Within r2SCAN, monoclinic ZrO$_{2}$, space group P21/c, doped with zinc (3.12% of cation sites) and containing 1.56% compensating oxygen vacancies (in-plane cell vectors of the polar phase's (001) plane scaled by -2% biaxial strain, own orientation of lowest energy, one special quasi-random Zr$_{31}$ZnO$_{63}$ cell) (remark: not checked against measurements) is found to have a shortest edge of the pseudocubic cell of 4.968 Å, a middle edge of the pseudocubic cell of 5.174 Å and a longest edge of the pseudocubic cell of 5.399 Å. Within LDA, gadolinium and tantalum co-doped ZrO$_{2}$, antipolar orthorhombic phase (Pbca), at 6.25% and 6.25% of cation sites, respectively (stress-free, Zr$_{28}$Gd$_{2}$Ta$_{2}$O$_{64}$ SQS supercell, one configuration) (remark: not checked against measurements) is found to have a shortest edge of the pseudocubic cell of 5.000 Å, a middle edge of the pseudocubic cell of 5.043 Å and a longest edge of the pseudocubic cell of 5.216 Å.